DFT results

r2SCAN with hybrid band edges run on amorphous Hf0.8Y0.2O1.38N0.35 on GaN (remark: a learned potential made the glass; this method failed a lab check: barrier for electrons) finished: conduction band discontinuity (insulator relative to the semiconductor) = 1.433 eV
r2SCAN+rVV10 with HSE06 band edges run on tetragonal Ba3SiO5(112) grown on orthorhombic CaPtO3(110) finished: valence band lineup (film measured from the substrate) = 0.37 eV, conduction band lineup (film measured from the substrate) = 2.20 eV
r2SCAN+rVV10 run on tetragonal NbBO4(100) on cubic Rb2Se(111) finished: work of interfacial separation = 0.27 J/m^2, minimum atom–atom distance between film and substrate = 2.88 Å, interfacial dipole shift = 2.23 eV
r2SCAN+rVV10 with HSE06 band edges run on tetragonal Mo3B2(100)/rhombohedral CaSnF6(01-12) contact (remark: this method failed a lab check: a barrier's change between two metals on one substrate) finished: E_c − E_F at the interface = 0.42 eV, E_F − E_v at the interface = 7.55 eV
HSE06 with spin–orbit coupling run on In0.75Ga0.25As0.75Sb0.25/Al0.125Ga0.875Sb on Al0.125Ga0.875Sb(110) finished: conduction band lineup (second layer measured from the first layer) = 0.935 eV, valence band lineup (first layer measured from the second layer) = -0.309 eV, calculated band gap E_g of the first layer = 0.086 eV, calculated band gap E_g of the second layer = 0.711 eV
r2SCAN run on C in place of Si at the interface of IrSi(001) on Si(111), 1.3×10¹⁴ per cm² (remark: another sort of site lies lower; the contact is strongly strained; an idealized interface; this method failed its lab check) finished: energy change on moving the impurity from the main interface site to the Si site in the bulk of IrSi = 3.21 eV
r2SCAN+rVV10 run on F-43m GaP(110) on Pnma PrScO3(100) finished: work of interfacial separation = 1.51 J/m^2, minimum atom–atom distance between film and substrate = 1.91 Å, interfacial dipole shift = 1.46 eV
r2SCAN+rVV10 with dielectric-dependent hybrid r2SCAN band edges run on cubic InAs(100) grown on cubic CdSe(100), coincidence cell 3 (remark: this method missed its lab check) finished: conduction band lineup (film measured from the substrate) = -0.72 eV